Calculated properties

r2SCAN+rVV10 run on CaI2 in P-3m1 finished: W_ad on Ag(001) (r²SCAN+rVV10) = 0.33 J m⁻², interface energy with Ag(001) (r2SCAN+rVV10) = 1.03 J m⁻², W_ad/W_coh with Ag(001) (r²SCAN+rVV10) = 0.13
r2SCAN+rVV10 run on GeS4Zn2 in I-42m finished: W_ad on Ag(001) (r²SCAN+rVV10) = 0.82 J m⁻²
r2SCAN+rVV10 run on CaLaI5 in Cmcm finished: W_ad on Ag(001) (r²SCAN+rVV10) = 0.38 J m⁻², interface energy with Ag(001) (r2SCAN+rVV10) = 0.99 J m⁻², W_ad/W_coh with Ag(001) (r²SCAN+rVV10) = 0.15
r2SCAN+rVV10 run on AlGaO4Zn in Imma finished: W_ad on Ag(001) (r²SCAN+rVV10) = 1.15 J m⁻², interface energy with Ag(001) (r2SCAN+rVV10) = 1.82 J m⁻², W_ad/W_coh with Ag(001) (r²SCAN+rVV10) = 0.45